Calculated properties

crystal	space group	functional	result
trigonal Ag1 Cl6 Li1 Mn1	P-31c, #163	r²SCAN+U	V_zz(Mn) -0.114 ×10²¹ V/m²; asymmetry parameter η of the Mn EFG tensor 0.00; unsigned quadrupole coupling constant (QCC) of Mn 0.909 MHz; highest-frequency Mn NQR line 0.273 MHz; V_zz(Cl) 19.4 ×10²¹ V/m²; asymmetry parameter η of the Cl EFG tensor 0.43
BaIn2Te4	P4/nbm	r²SCAN+rVV10	E_hull 0.0 meV per atom; crystal binding energy relative to isolated atoms 3.46 eV per atom; volumetric mass density 5.56 g/cm³; E_form (SOC) -0.953 eV per atom
tetragonal As1 O1 Sm1 Zn1	P4/nmm, #129	DFT (r2SCAN)	effective hole mass parallel to the ab plane 0.30 mₑ; effective hole mass along the crystallographic c axis 1.9 mₑ
tetragonal B2 Ir5 Mg2 Pt1	P4/mbm, #127	DFT (r2SCAN)	Ir–B nearest-neighbor distance 2.13 Å; Ir–Pt nearest-neighbor distance 2.68 Å; Mg–B nearest-neighbor distance 2.70 Å